Simulation summary

compound	symmetry	system	functional	result
WNbTiN₃	Cm	-	DFT-PBEsol	lowest Γ-point phonon frequency excluding acoustic modes (imaginary reported as negative) 214.8 cm^-1
In3Al4P4Sb3	R3m	-	DFT-PBEsol	N(E) within ~0.4 eV of E_F 0.143 states/eV per atom
SnCa₂Te₃	Immm	+2% [010] uniaxial strain, lateral dimensions fixed	HISS+SOC	theoretical lowest direct band-gap energy E_dir 1.698 eV
BaRuRhP2	I-4m2	-	DFT-PBEsol	mean atomic volume 19 Å³ per atom